Simulation summary

HSE06 gives monoclinic Zn3SSe2 in No. 9 an atomic volume of 22.0 Å^3/atom. r2SCAN predicts that the (0001) surface of hexagonal Ag3Zn3Al in No. 176 (11.1 Å film) has an average nearest-neighbor distance of 2.743 Å, a slab thickness between the outermost nuclei of 9.164 Å and a minimum nearest-neighbour distance of 2.717 Å. r2SCAN+D4 predicts that As substituting for N (As_N) (site 2 of 4) in rhombohedral In2AlN3 in No. 146 (1 in 24) has a substitution energy of 2.96 eV. r2SCAN predicts that tetragonal Cs2RuF2I4 in No. 139 has a net spin moment of 0.22 μB/atom. PBEsol predicts that Sb substituting for S (Sb_S) (site 3 of 9) in a sheet of Hf3Zr2S9Te (1 in 18) has a lattice parameter a of 3.595 Å, a lattice constant b of 15.93 Å, a vertical distance between the top and bottom atoms of 3.516 Å, an average bond length at the dopant site (3 nearest neighbors) of 2.908 Å and an areal strain based on area per atom of -0.008 %. OFR2 predicts that a neutral K vacancy defect (Vac_K) in rhombohedral KCd4As3 in No. 166 (32-atom cell) has a D(E) averaged from about 0.4 eV below to about 0.4 eV above E_F of 0.241 states/eV per atom. PBEsol predicts that the (10-10) surface of rhombohedral InBiSe2 in No. 166 (11.0 Å film) has a theoretical E_gap of 0.33 eV. r2SCAN predicts that Sn substituting for Sb (Sn_Sb) (5-fold site) in orthorhombic La2PtNi4Sb3 in No. 21 (1 in 9) has a substitution energy of 0.62 eV.